Simulation summary

Q: What does r²SCAN+rVV10 give for SrNiSi₂(101̄0) (R3̄m) (4.5 Å film)?
A: The surface formation energy is 1.31 J/m^2.

Task: estimate the rev-vdW-DF2 result for Rh₃In(100) (I4/mmm) (3.9 Å film) (remark: doubtful: it includes the strain energy of another functional's geometry).
Answer: surface formation energy 1.92 J/m^2

Q: What does PBEsol give for Lu₅Ir₂(001) (C2/c) (10.4 Å film)?
A: The surface formation energy is 1.44 J/m^2.

Q: What does MACE-MPA-0 (machine-learned potential) give for AgAlO₂(110) (I4̄2d) (7.0 Å film)?
A: The surface formation energy is 1.16 J/m^2.